DFT results

1. amorphous InGaZnO4 of low density (5.24 g/cm³), Zn atom (bonded to 4 O at 1.92 to 2.01 Å), defect-free, quenched sample 1: LAK on r2SCAN geometries (remark: such values missed their lab check; a learned potential made the glass; the sign means little, as η is near 1) ⁶⁷Zn NQCC (C_Q) 20.8 MHz
2. amorphous In-Ga-Zn oxide (In:Ga:Zn = 2:1:2), Zn atom (bonded to 4 O; 3.23 Å from the defect) at an O vacancy holding one H (charge +1; as H on metal; the missing O was bonded to 1 In and 2 Ga; nearest metals Ga at 2.1 Å, Ga at 2.4 Å, In at 2.7 Å, Zn at 3.2 Å and Zn at 3.2 Å): r2SCAN (remark: such values missed their lab check; a learned potential made the glass) ⁶⁷Zn NQCC (C_Q) -21.2 MHz, asymmetry parameter η of the electric field gradient tensor 0.29